a-In–Ga–Zn–O with cation ratio In:Ga:Zn = 5:1:6, O atom (bonded to 1 In and 3 Zn; 2.96 Å from the defect) at an O vacancy with one H 3.7 Å away (charge -1; as H on metal; the missing O was bonded to 2 In and 2 Zn; the metals nearest to the vacant site are Zn at 1.8 Å, In at 2.0 Å, Zn at 2.3 Å, In at 2.7 Å and In at 3.4 Å) | DFT (r2SCAN) (remark: not checked against measurements; a learned potential made the glass; it may ionize in a larger cell; metals trap two of the electrons, and in HSE06 such forms are almost never as stable as charge +1; without the cell's charged background, about 0.2 eV higher per unit of positive charge; with the core hole its sign may differ) | initial-state O 1s binding-energy shift (relative to its element's mean in the defect-free film): 0.20 eV | initial-state O 1s binding-energy shift (relative to the same atom without the defect): -0.10 eV
N2H4 on N(CH3)2/Mo(110) at a precoverage of 4.5 N(CH3)2/nm², surface cell area 1.12 nm² | rev-vdW-DF2 (remark: the layer rearranges into a higher form than its reference, and a lower one may exist) | net Bader charge on the adsorbate: -0.01 e | work function change on adsorption: -0.19 eV | highest harmonic wavenumber of the adsorbate: 3370 cm-1
a-In–Ga–Zn–O with cation ratio In:Ga:Zn = 2:1:3, Zn atom (bonded to 4 O; to 5 O without the defect; 3.71 Å from the defect) at an O vacancy with one H 3.7 Å away (charge +1; as H on metal; the missing O was bonded to 3 In and 2 Zn; the metals nearest to the vacant site are Zn at 2.2 Å, In at 2.2 Å, In at 2.3 Å, In at 2.5 Å and Zn at 2.5 Å) | LAK on r2SCAN geometries (remark: such values missed their lab check; a learned potential made the glass; the sign means little, as η is near 1) | quadrupole coupling C_Q of ⁶⁷Zn: -35.0 MHz
monoclinic HfO2, Cu–Ba complex (Cu_i–Ba_Hf), charge +1, spin 1, about C1 symmetry, nucleus: Cu with 4 O at 1.90 to 1.93 Å and 2 Hf at 2.55 to 2.56 Å, part of the defect and with the most spin | r2SCAN on HSE06 geometries | net spin on the atom (in its Voronoi cell): 0.563 electrons
hexagonal BN, Si–N complex (SiB–NB), at the measured lattice, charge +1, atom: N with 3 N at 1.46 to 1.49 Å, part of the defect | PBEsol ΔSCF on r2SCAN geometries (remark: such values missed their lab check) | core-level N 1s binding-energy shift (relative to the perfect crystal): 4.51 eV
hydroxylated anatase TiO2(001), with 4.7 terminal OH per nm², Si atom (bonded to 3 H and N, and to O of the surface) of intact adsorbed trisilylamine, coverage 0.78 per nm² | PBEsol ΔSCF on r2SCAN+rVV10 geometries (remark: not checked against measurements; the real surface's full reconstruction is left out) | core-level Si 2p3/2 binding-energy shift (relative to Si bonded to 3 H and N in gaseous SiH3(NSi2H6)): -0.68 eV
GaN, N–B complex (N_i–B_Ga), charge +2, Cs symmetry, local vibrational mode: the 10th highest of 11, in a phonon gap | DFT (r2SCAN) (remark: its lab check passed, but had no case like this) | isotope shift of the harmonic wavenumber (¹⁰B in place of ¹¹B at the defect's B): 4.0 cm-1 | isotope shift of the harmonic wavenumber (¹⁵N in place of ¹⁴N at an N 1.46 Å from the defect's B): -8.2 cm-1
a single Bi adatom at a B step (with a triangular microfacet) of Au(111) | transition-state theory on r2SCAN+rVV10 (remark: this method missed its lab check on barriers) | rate per path of hopping along the step's foot (25 °C): 23000 s⁻¹ | rate per path of hopping along the step's foot (100 °C): 800000 s⁻¹ | rate per path of hopping along the step's foot (250 °C): 4.6e+07 s⁻¹ | rate per path of hopping along the step's foot (400 °C): 4.3e+08 s⁻¹
gaseous ScCl3(thf)⁺, doublet, cation of: trichloro(tetrahydrofuran)scandium | ωB97X-D3(BJ) | shortest Sc-Cl distance (center to ligand): 2.231 Å | longest Sc-Cl distance (center to ligand): 2.385 Å | Sc-O distance: 2.036 Å | smallest Cl-Sc-Cl angle: 67 degrees | largest Cl-Sc-Cl angle: 127 degrees | smallest Cl-Sc-O angle: 109 degrees
Ge, Cr at an interstitial site (Cr_i), at the measured lattice, charge +1, spin 5/2, about Td symmetry, nucleus: Ge with 4 Ge at 2.45 to 2.51 Å and 1 Cr at 2.86 Å, 2.86 Å from the atom with the most spin, mean of 6 alike | DD-PBE0 on HSE06 geometries | net spin on the atom (in its Voronoi cell): 0.050 electrons
interstitially incorporated C close to where the SiO2 film meets the 4H-SiC(1-100) substrate, 1.0 Å into the amorphous SiO2 from interface 1, bonded to 1 C + 1 O at charge +2, bonded to 1 O at charge -2, Fermi level at the VBM of 4H-SiC, against graphite | DFT (r2SCAN) (remark: one site in one model; includes a wider rearrangement of the stack; its rebonding leaves an atom further out short of a bond; not checked against measurements) | formation energy (charge +1): -0.27 eV | formation energy (charge 0): 0.88 eV | formation energy (charge -1): 3.21 eV | formation energy (charge -2): 6.21 eV
gaseous Ni(OOH)Cp | PW6B95-D3(BJ)//ωB97X-D3(BJ) (remark: the singlet is spin-contaminated, so the true gap may be twice this) | energy of the singlet relative to the triplet: 27.3 kJ/mol